[revTPSS] Hf6GeAs2 (P3) (remark: doubtful: it includes the strain energy of another functional's geometry): formation energy = -0.8 eV per atom
[r²SCAN] Na2AlH5 (P4/mmm, no. 123): formation energy = -0.2 eV per atom